Calculated properties

Within HSE06-D3(BJ) on r2SCAN+rVV10 geometries, one H2 molecule on free-standing graphene with a six-atom hole (one ring) (in its physisorption well) (remark: the molecule can also react with the sheet) is found to have a size of the largest atomic moment that opposes the main one (in its PAW sphere) of 0.58 μB and a size of the largest atomic moment (in its PAW sphere) of 0.58 μB.